Calculated properties

Zr6CoIn2 (space group P-62m) by r2SCAN -> calculated band-gap energy 0.0 eV